interstitial H near the orthorhombic Hf₀.₅Zr₀.₅O₂(100)/amorphous SiO₂ interface (4.1 Å into the orthorhombic Hf0.5Zr0.5O2 from interface 2, bonded to 1 O at charge +1, bonded to 1 Hf + 2 Zr at charge -1) was studied in TASK (remark: one site in one model; its depth differs with its charge; the same calculation in HSE06 missed its lab check), where its E(+1/-1) − Ev, orthorhombic Hf₀.₅Zr₀.₅O₂ equals 3.66 eV.